First-principles data

Crystal & Symmetry & Theory & Result \\
\hline
rhombohedral mercuric silicofluoride & R$\bar{3}$ & DFT (PBEsol) & shear modulus (VRH average) 13.75 GPa; E$_{VRH}$ 34.87 GPa; elastic modulus C$_{11}$ 40.63 GPa; elastic modulus C$_{12}$ 6.43 GPa; elastic modulus C$_{13}$ 21.83 GPa \\
monoclinic ZnCd$_5$Te$_2$S$_2$Se$_2$ & Cm & DFT (PBEsol) & shear modulus (VRH average) 16.24 GPa; E$_{VRH}$ 44.05 GPa; ω$_{max}$(Γ) of the simulation cell 279.6 1/cm; E$_{mix}$ (ref. Cd$_5$ZnS$_4$Se$_2$ and Cd$_5$ZnTe$_4$Se$_2$, both Cm) 22.16 meV atom⁻¹; polycrystalline Poisson's ratio ν (Hill average) 0.357; polycrystalline P-wave velocity 3.634 km/s \\